Computed values

## molybdenum disilicide, ledge along [3-31] on the (110)-oriented surface, C11b structure, unreconstructed, one layer high, from the vicinal (4 3 -3) surface with terraces 7.9 Å wide
RPBE on rescaled PBEsol geometries results
remark: such dipoles came out smaller than the few measured ones
step-induced dipole moment μ per edge repeat (μ > 0 lowers the work function): 0.019 D

## aqueous conversion of [In(H2NSO3)(H2O)5]²⁺ (octahedral, singlet, ligand bound by 1 amide N) to [In(H2NSO3)(H2O)6]²⁺ (pentagonal bipyramidal, singlet, ligand bound by 1 amide N), balanced by liquid water; ligand, in any protonation state: sulfamate
ωB97M-V/SMD//B3LYP-D4 with no outer waters results
remark: not checked against measurements
ΔG°(25 °C): 18.3 kJ mol⁻¹

## gaseous TiCl2(NH3)⁻, doublet, anion of: amminedichlorotitanium
PBE0-D3(BJ)//ωB97X-D3(BJ) results
remark: a ground state's spin is unsure
electronic energy of the quartet relative to the doublet: 0.08 eV

## CH3CH(CH2)CH3* on Al-terminated γ-TiAl(110), surface cell area 1.37 nm²
RPBE//rev-vdW-DF2 results
remark: not checked against measurements; the surface itself rearranges; at best metastable in rev-vdW-DF2
adlayer formation energy per adsorbate at 5.8/nm², with gaseous CH4 and H2 as reference states: 4.50 eV

## homogeneous gas reaction WOF4 + SiH4 → WH(SiH3O)F4 (addition route)
r2SCAN-D4//ωB97X-D3(BJ) results
remark: not checked against measurements
enthalpy of reaction at 298 K: 12.9 kJ mol⁻¹

## the gas-phase reaction BH2(OtBu) → BH2(OH) + Me2C=CH2
CCSD(T)//PBE0-D3(BJ) results
remark: not checked against measurements
reaction enthalpy at 298 K: 62.3 kJ mol⁻¹

## Mo(CH2CHCH2)(CO)2 adsorbed on the Mo(321) surface
rev-vdW-DF2 results
remark: this method missed its lab check
formation energy ΔE_f with respect to solid molybdenum and gaseous CH4, H2O and H2: 2.27 eV

## a-SiO2 with a surface OH coverage of 4.1 per nm², reaction imidazole → N2C3H3* + H* (by N-H scission, opening one of the surface's Si-O bonds), 1.45 nm² supercell
HSE06-D3(BJ)//r2SCAN+rVV10 results
remark: r2SCAN+rVV10 missed its lab check on barriers; one patch of a glass that a learned potential made; the slab has a lower form
barrier height measured from the adsorbed state: 2.44 eV
apparent activation energy relative to the separated reactants: 1.08 eV

## (111) surface of CaF2, ligand transfer F* + AlCl(CH3)2 → Cl* + AlF(CH3)2, which hands Cl to a top Ca atom (originally bonded to 7 F), 1.52 nm² surface cell
transition-state theory on ωB97M-V//r2SCAN+rVV10 results
remark: r2SCAN+rVV10 missed its lab check on barriers; a higher saddle may lie on the way; a lower path may exist; the products lie above the transition state
log10 of the unimolecular rate constant in s⁻¹ at 150 °C, adsorbed state to transition state: 1.8
log10 of the unimolecular rate constant in s⁻¹ at 250 °C, adsorbed state to transition state: 3.9
log10 of the unimolecular rate constant in s⁻¹ at 350 °C, adsorbed state to transition state: 5.3

## IGZO (P2/m, No. 10), Si_Ga-V_Zn pair, Ga and Zn ordered in rows, charge 0, spin 1/2, about C1 symmetry, nucleus: O with 3 In at 2.09 to 2.10 Å, 3.07 Å from the atom with the most spin
r2SCAN on HSE06 geometries results
remark: this charge is never the stable one; in a test radical the isotropic part was over 25% off the all-electron value
isotropic hyperfine interaction with the oxygen-17 nucleus: -14.2 MHz
b(¹⁷O) in A∥ = a + 2b: -10.4 MHz

## Yb-doped antipolar orthorhombic Pbca ZrO2 with 6.25% Yb on the cation sites and 1.56% charge-compensating O vacancies on the O sites, cell and ions relaxed to zero stress, single Zr30Yb2O63 SQS cell
r²SCAN results
remark: not checked against measurements
energy relative to the polar o-phase (Pca2_1): -6.0 meV per formula unit

## gaseous Al(N(CH3)2)2(EtCp), N2 bath gas at 100 Pa, reactant at 10 Pa
unimolecular rate theory on ωB97M(2)//PBE0-D3(BJ) results
remark: the same calculation in ωB97M-V missed its lab check on main-group rates
upper bound on the total one-step unimolecular decomposition rate constant, as log10(k/s⁻¹), at 100 °C: -10.2
upper bound on the total one-step unimolecular decomposition rate constant, as log10(k/s⁻¹), at 200 °C: -5.3
upper bound on the total one-step unimolecular decomposition rate constant, as log10(k/s⁻¹), at 300 °C: -1.6
upper bound on the total one-step unimolecular decomposition rate constant, as log10(k/s⁻¹), at 400 °C: 1.1
temperature giving an upper bound of 0.01 s⁻¹ on the total first-order rate constant for one-step unimolecular decomposition: 285 °C